| Formula | Space group | Case | measured | Method | Remark | Result |
|---|---|---|---|---|---|---|
| orthorhombic MnZnF4 | Cmmm, orthorhombic | - | - | DFT-PBE | - | largest spin moment on one atom 4.575 μB |
| Ge5Si | Imm2 | (100) surface, 8.0 Å film, hydrogen-capped | - | DFT (LDA) | - | electron affinity 2.95 eV |
| hexagonal Hf3Sb | P6_3/mmc, hexagonal | Ga-for-Sb substitution, 1 of 6 replaced | - | DFT-PBE | - | density of states within about 0.4 eV of the Fermi level 0.942 states/eV per atom |
| rhombohedral RhCo | R-3m, rhombohedral | - | - | MACE-MPA-0 (machine-learned potential) | - | volume 13.0 Å³ per atom |
| rhombohedral ordered Ga0.8Al0.2P | R3m, rhombohedral | Si-for-P substitution (site 1 of 5), doped with 6.67% silicon | - | revPBE | - | calculated widest gap near the Fermi level 1.202 eV; calculated gap between filled and empty levels 0.000 eV |
| monoclinic ordered TiGe0.5Si1.5(100) surface | C2, monoclinic | film thickness 4.2 Å | - | DFT-PBE | - | density of states within about 0.2 eV of the Fermi level 0.618 states/eV per atom |
| tetragonal ordered Hf0.5Zr0.5N | P4/mmm, tetragonal | - | - | DFT-PBE | - | lattice constant a 3.230 Å; lattice constant c 4.563 Å; density 10.38 g/cm³; mean distance to the nearest neighbour 2.282 Å; shortest distance between two atoms 2.282 Å |
| monoclinic SO6I2 | C2/c, monoclinic | - | - | PET-OMat-S+D3(BJ) (machine-learned potential) | - | volume 16.6 Å³ per atom |
| NaSbSeTe | R3m | (11-20) surface, 10.6 Å film | - | SCAN | - | ionization potential 4.72 eV |
| trigonal HfMoN2 | P3, trigonal | neutral Mo monovacancy (3-fold site), 36-atom supercell, referenced to the pure elements | - | r2SCAN+rVV10 | doubtful: it includes the strain energy of another functional's geometry | formation energy 4.10 eV |
| tin | - | film, in (100) orientation,, film thickness ~9 Å | - | DFT-PBE | - | work function 4.03 eV |
| Mg3Zn5S8 | Pm | Cd substituting for Zn (site 5 of 5), 1 in 10 | - | MS2 | - | calculated widest gap near the Fermi level 2.725 eV; calculated gap between filled and empty levels 2.725 eV |
| C54-titanium disilicide(001) surface | - | film thickness 10.6 Å | TiSi2 (Fddd): work function 3.95 eV | DFT-r2SCAN | - | work function 3.65 eV |
| BeGeAs2 | R3m | - | - | SCAN | doubtful: it includes the strain energy of another functional's geometry | formation energy -0.18 eV per atom |
| KInS2 | R-3m | (11-20) surface, 7.8 Å film | - | PET-MAD-S 1.6 (machine-learned potential) | - | surface energy 0.29 J/m² |
| monoclinic ordered Hf0.4Zr0.6S2 | C2/m, monoclinic | 2D slab, layer count 1 | - | PBE+D3(BJ) | - | formation energy -1.59 eV per atom |